Calculated properties

When the (0 1 0) facet of Pd-Au compound Pd<sub>3</sub>Au<sub>4</sub> (Immm, orthorhombic) (9.8 Å film) is calculated with DFT-PBEsol, the surface energy γ is 1.63 J/m².

We ran PBEsol+SOC on the (110) surface of MnRh2Ga (Fm-3m) (4.2 Å film) (remark: doubtful: it includes the strain energy of another functional's geometry) and found that its surface energy γ is 2.11 J/m².

When the (010) surface of MnCoB2 (Pmc21) (4.0 Å film) is calculated with DFT-PBEsol, the surface energy γ is 3.13 J/m².

When the (0 0 1) facet of Pd-Au-Cu compound PdAuCu<sub>3</sub> (C2/c, monoclinic) (6.5 Å film) is calculated with WC (remark: doubtful: it includes the strain energy of another functional's geometry), the surface energy γ is 1.72 J/m².

We ran MS-B86bl on the (100) surface of YPt3As (I4mm) (6.0 Å film) (remark: doubtful: it includes the strain energy of another functional's geometry) and found that its surface energy γ is 1.57 J/m².

When the (110) surface of AgSnSb (F-43m) (9.5 Å film) is calculated with SevenNet-0 (machine-learned potential), the surface energy γ is 0.25 J/m².

We ran DFT-HSE06 on the (11-20) surface of TiNbAlN (P-6m2) (4.5 Å film) (remark: doubtful: it includes the strain energy of another functional's geometry) and found that its surface energy γ is 2.27 J/m².

When the (11-20) surface of ScPdSi (P-6m2) (8.4 Å film) is calculated with PET-MAD-S 1.6 (machine-learned potential), the surface energy γ is 1.87 J/m².

When the (100) surface of HfPtPdCu (I-4m2) (4.0 Å film) is calculated with r2SCAN+SOC, the surface energy γ is 2.10 J/m².

When the (0 0 1) facet of Ru-Rh compound RuRh<sub>4</sub> (I4/m, tetragonal) (3.8 Å film) is calculated with mBEEF (remark: doubtful: it includes the strain energy of another functional's geometry), the surface energy γ is 2.61 J/m².

We ran DFT-PBEsol on the (0 0 1) facet of Fe-Co-Al compound FeCo<sub>2</sub>Al<sub>8</sub> (Immm, orthorhombic) (10.6 Å film) (remark: not the ground state) and found that its surface energy γ is 1.89 J/m².

When the (1 0 0) facet of Cr-Rh compound CrRh (Cmmm, orthorhombic) (5.7 Å film) is calculated with DFT-HSE06 (remark: doubtful: it includes the strain energy of another functional's geometry), the surface energy γ is 2.85 J/m².

When the (0 1 0) facet of CNTa<sub>4</sub> (C2/m, monoclinic) (7.7 Å film) is calculated with HISS (remark: doubtful: it includes the strain energy of another functional's geometry), the surface energy γ is 3.63 J/m².

When the (11-20) facet of AuC<sub>2</sub>SiV<sub>4</sub> (P-6m2, hexagonal) (7.3 Å film) is calculated with DFT-r2SCAN, the surface energy γ is 2.66 J/m².

We ran BEEF-vdW on the (1 1 0) facet of V-Sn compound VSn (I4/mmm, tetragonal) (9.0 Å film) (remark: doubtful: it includes the strain energy of another functional's geometry) and found that its surface energy γ is 1.21 J/m².

When the (1 1 0) facet of Ag<sub>2</sub>CdGeSe<sub>2</sub>Te<sub>2</sub> (Fmm2, orthorhombic) (6.1 Å film) is calculated with DFT-PBEsol, the surface energy γ is 0.45 J/m².